Calculated properties

Compound	Space group	Method	Result
orthorhombic CaZr2O5	No. 63	hybrid DFT (HSE06)	calculated least direct gap 5.98 eV; calculated band gap with spin-orbit coupling 5.98 eV
orthorhombic Sr2CeO4	No. 55	hybrid DFT (HSE06)	calculated least direct gap 4.27 eV
L-SbOF	-	hybrid DFT (HSE06)	calculated least direct gap 4.33 eV; calculated band gap with spin-orbit coupling 4.32 eV
rhombohedral SnSb2Te4	No. 166	hybrid DFT (HSE06)	calculated least direct gap 0.47 eV; calculated band gap with spin-orbit coupling 0.11 eV
triclinic Ag2CdGeTeSe3	No. 1	hybrid DFT (HSE06)	calculated least direct gap 1.19 eV; calculated band gap with spin-orbit coupling 1.06 eV
tetragonal CuZn2InSe4	No. 82	hybrid DFT (HSE06)	calculated least direct gap 1.40 eV; calculated band gap with spin-orbit coupling 1.31 eV
BiSc3S6	P21/m	hybrid DFT (HSE06)	calculated least direct gap 2.46 eV; calculated band gap with spin-orbit coupling 1.97 eV
BaBAsO5	P3121	hybrid DFT (HSE06)	calculated least direct gap 5.82 eV
monoclinic Mg5CdO6	No. 12	hybrid DFT (HSE06)	calculated least direct gap 5.05 eV
Cd4TeSe3	I-42m	hybrid DFT (HSE06)	calculated least direct gap 1.47 eV; calculated band gap with spin-orbit coupling 1.28 eV
orthorhombic HfSnO4	No. 65	hybrid DFT (HSE06)	calculated least direct gap 4.17 eV; calculated band gap with spin-orbit coupling 4.18 eV
Sr3PbO4	Pmn21	hybrid DFT (HSE06)	calculated least direct gap 3.42 eV
BaLu2O4	Pnma	hybrid DFT (HSE06)	calculated least direct gap 4.70 eV; calculated band gap with spin-orbit coupling 4.68 eV
rhombohedral BaZr(BO3)2	No. 167	hybrid DFT (HSE06)	calculated least direct gap 6.15 eV; calculated band gap with spin-orbit coupling 6.15 eV; density 4.36 g/cm³; energy above competing phases -26 meV/atom
AgCuCdSiSe4	I-4	hybrid DFT (HSE06)	calculated least direct gap 1.72 eV
cubic K3OBr	No. 221	hybrid DFT (HSE06)	calculated least direct gap 2.20 eV